{"compound": "ordered V₅Ge₁.₅Si₁.₅", "space_group": "#42", "method": "r2SCAN+rVV10", "ρ [g cm⁻³]": 6.40, "crystal binding energy relative to isolated atoms [eV/atom]": 5.27, "DOS at EF [per eV per atom]": 0.52}
{"compound": "Föppl-structure Li₂O₂", "lab value": "density 2.31 g/cm³ (hexagonal, 298 K)", "method": "r2SCAN+rVV10", "ρ [g cm⁻³]": 2.42, "decomposition energy ΔEd (compound minus competing phases) [meV/atom]": -45, "crystal binding energy relative to isolated atoms [eV/atom]": 3.80}
{"compound": "maricite-type AgMgVO₄", "method": "r2SCAN+rVV10", "ρ [g cm⁻³]": 4.96, "decomposition energy ΔEd (compound minus competing phases) [meV/atom]": 8, "crystal binding energy relative to isolated atoms [eV/atom]": 5.30}
{"compound": "Rb₂PdC₂", "space_group": "#162", "method": "r2SCAN meta-GGA", "ρ [g cm⁻³]": 3.77, "decomposition energy ΔEd (compound minus competing phases) [meV/atom]": 7, "crystal binding energy relative to isolated atoms [eV/atom]": 4.20}
{"compound": "NaZnAs", "space_group": "#29", "method": "r2SCAN meta-GGA", "ρ [g cm⁻³]": 3.98, "decomposition energy ΔEd (compound minus competing phases) [meV/atom]": 76, "crystal binding energy relative to isolated atoms [eV/atom]": 2.27}
{"compound": "SrPdP", "space_group": "#194", "method": "r2SCAN meta-GGA", "ρ [g cm⁻³]": 5.65, "decomposition energy ΔEd (compound minus competing phases) [meV/atom]": -49, "crystal binding energy relative to isolated atoms [eV/atom]": 4.21, "DOS at EF [per eV per atom]": 0.43}
{"compound": "ScOF", "space_group": "#166", "method": "r2SCAN meta-GGA", "ρ [g cm⁻³]": 4.09, "crystal binding energy relative to isolated atoms [eV/atom]": 6.58}
{"compound": "BiPoI", "space_group": "#164", "method": "r2SCAN+rVV10", "ρ [g cm⁻³]": 7.63, "decomposition energy ΔEd (compound minus competing phases) [meV/atom]": 11, "crystal binding energy relative to isolated atoms [eV/atom]": 2.50}
{"compound": "K₂NiTe₄", "space_group": "#87", "method": "r2SCAN+rVV10", "ρ [g cm⁻³]": 4.41, "decomposition energy ΔEd (compound minus competing phases) [meV/atom]": 94, "crystal binding energy relative to isolated atoms [eV/atom]": 2.99}
{"compound": "GaSe", "space_group": "#10", "lab value": "GaSe (hexagonal, P63/mmc): density 5.03 g/cm³", "method": "r2SCAN+rVV10", "ρ [g cm⁻³]": 4.82, "decomposition energy ΔEd (compound minus competing phases) [meV/atom]": 84, "crystal binding energy relative to isolated atoms [eV/atom]": 3.46}
{"compound": "TeO₂", "space_group": "#24", "lab value": "TeO2 (P41212): cohesive energy 3.57 eV per atom (heats of formation); TeO2 (paratellurite, P41212): density 5.9 g/cm³ (single crystal, 293 K)", "method": "r2SCAN meta-GGA", "ρ [g cm⁻³]": 5.29, "decomposition energy ΔEd (compound minus competing phases) [meV/atom]": 260, "crystal binding energy relative to isolated atoms [eV/atom]": 3.45, "DOS at EF [per eV per atom]": 0.02}
{"compound": "ZrSi2-type HfSi₂", "lab value": "density 7.98 g/cm³ (theoretical density)", "method": "r2SCAN+rVV10", "ρ [g cm⁻³]": 8.08, "decomposition energy ΔEd (compound minus competing phases) [meV/atom]": -2, "crystal binding energy relative to isolated atoms [eV/atom]": 6.03, "DOS at EF [per eV per atom]": 0.20}
{"compound": "NaAgF4", "space_group": "C2/m", "lab value": "NaAgF4 (KBrF4 type, I4/mcm): density 4.23 g/cm³ (powder, X-ray density)", "method": "r2SCAN meta-GGA", "ρ [g cm⁻³]": 4.24, "decomposition energy ΔEd (compound minus competing phases) [meV/atom]": 18, "crystal binding energy relative to isolated atoms [eV/atom]": 3.12}
{"compound": "VRuB₃", "space_group": "#63", "method": "r2SCAN meta-GGA", "ρ [g cm⁻³]": 7.13, "decomposition energy ΔEd (compound minus competing phases) [meV/atom]": 57, "crystal binding energy relative to isolated atoms [eV/atom]": 6.46, "DOS at EF [per eV per atom]": 0.47}
{"compound": "ReZn", "space_group": "P-6m2", "method": "GGA-PBEsol", "ρ [g cm⁻³]": 14.65, "DOS at EF [per eV per atom]": 0.50}
{"compound": "BaHg2", "space_group": "P6/mmm", "method": "r2SCAN meta-GGA", "ρ [g cm⁻³]": 9.25, "decomposition energy ΔEd (compound minus competing phases) [meV/atom]": -49, "crystal binding energy relative to isolated atoms [eV/atom]": 1.57, "DOS at EF [per eV per atom]": 0.84}
{"compound": "ZnCl2", "space_group": "R3", "lab value": "ZnCl2 (phase not stated): cohesive energy 2.73 eV per atom (heats of formation); ZnCl2 (α, I-42d): density 2.91 g/cm³", "method": "r2SCAN+rVV10", "ρ [g cm⁻³]": 2.73, "decomposition energy ΔEd (compound minus competing phases) [meV/atom]": 24, "crystal binding energy relative to isolated atoms [eV/atom]": 2.83}
{"compound": "Sb₂S₃", "space_group": "#11", "lab value": "Sb2S3 (Pnma): cohesive energy 3.12 eV per atom (heats of formation); Sb2S3 (stibnite, Pnma): density 4.63 g/cm³ (specific gravity of mineral)", "method": "r2SCAN+rVV10", "ρ [g cm⁻³]": 4.57, "decomposition energy ΔEd (compound minus competing phases) [meV/atom]": 6, "crystal binding energy relative to isolated atoms [eV/atom]": 3.28}
{"compound": "GaSbO₄", "space_group": "#30", "lab value": "GaSbO4 (rutile, P42/mnm): density 6.54 g/cm³", "method": "r2SCAN meta-GGA", "ρ [g cm⁻³]": 6.68, "decomposition energy ΔEd (compound minus competing phases) [meV/atom]": 23, "crystal binding energy relative to isolated atoms [eV/atom]": 4.57}
{"compound": "PdPbPo", "space_group": "#198", "method": "r2SCAN+rVV10", "ρ [g cm⁻³]": 11.14, "decomposition energy ΔEd (compound minus competing phases) [meV/atom]": 55, "crystal binding energy relative to isolated atoms [eV/atom]": 3.60, "DOS at EF [per eV per atom]": 0.35}
{"compound": "Co₂B", "space_group": "#140", "lab value": "density 8100 kg/m³", "method": "r2SCAN meta-GGA", "ρ [g cm⁻³]": 8.28, "crystal binding energy relative to isolated atoms [eV/atom]": 5.40, "DOS at EF [per eV per atom]": 0.41}
{"compound": "KVWO₆", "space_group": "#8", "method": "r2SCAN+rVV10", "ρ [g cm⁻³]": 4.80, "decomposition energy ΔEd (compound minus competing phases) [meV/atom]": 25, "crystal binding energy relative to isolated atoms [eV/atom]": 5.93}
{"compound": "LiNbSi₂O₇·3H₂O", "space_group": "#1", "method": "r2SCAN meta-GGA", "ρ [g cm⁻³]": 2.77, "crystal binding energy relative to isolated atoms [eV/atom]": 5.02}
{"compound": "Hf₂GeSiO₈", "space_group": "#119", "method": "r2SCAN meta-GGA", "ρ [g cm⁻³]": 7.24, "decomposition energy ΔEd (compound minus competing phases) [meV/atom]": 17, "crystal binding energy relative to isolated atoms [eV/atom]": 6.79}
{"compound": "Mg₉Pd₂Pb", "space_group": "#123", "method": "r2SCAN meta-GGA", "ρ [g cm⁻³]": 4.30, "decomposition energy ΔEd (compound minus competing phases) [meV/atom]": 55, "crystal binding energy relative to isolated atoms [eV/atom]": 2.47, "DOS at EF [per eV per atom]": 0.33}
{"compound": "wurtzite-derived Mg₂SbN₃", "method": "r2SCAN+rVV10", "ρ [g cm⁻³]": 4.39, "decomposition energy ΔEd (compound minus competing phases) [meV/atom]": 29, "crystal binding energy relative to isolated atoms [eV/atom]": 4.02}
{"compound": "Y₂Ti₃MoO₁₂", "space_group": "#2", "method": "r2SCAN meta-GGA", "ρ [g cm⁻³]": 4.89, "decomposition energy ΔEd (compound minus competing phases) [meV/atom]": 0, "crystal binding energy relative to isolated atoms [eV/atom]": 6.73}
{"compound": "Li₂YBi₂", "space_group": "#164", "method": "r2SCAN+rVV10", "ρ [g cm⁻³]": 6.47, "decomposition energy ΔEd (compound minus competing phases) [meV/atom]": 107, "crystal binding energy relative to isolated atoms [eV/atom]": 3.23, "DOS at EF [per eV per atom]": 0.39}
{"compound": "ThSbSe", "space_group": "#129", "method": "r2SCAN meta-GGA", "ρ [g cm⁻³]": 8.90, "decomposition energy ΔEd (compound minus competing phases) [meV/atom]": 35, "crystal binding energy relative to isolated atoms [eV/atom]": 5.12, "DOS at EF [per eV per atom]": 0.44}
{"compound": "ScPtAs", "space_group": "#216", "method": "r2SCAN+D4", "ρ [g cm⁻³]": 9.16, "DOS at EF [per eV per atom]": 0.003}
{"compound": "NaBiO₃", "space_group": "#221", "lab value": "NaBiO3 (R-3): density 6.5 g/cm³ (given as relative density)", "method": "r2SCAN meta-GGA", "ρ [g cm⁻³]": 6.58, "crystal binding energy relative to isolated atoms [eV/atom]": 3.48, "DOS at EF [per eV per atom]": 0.341}
{"compound": "CsBF₄", "space_group": "#216", "lab value": "CsBF4 (barite type, Pnma): density 3.305 g/cm³", "method": "DFT-LDA", "ρ [g cm⁻³]": 3.65}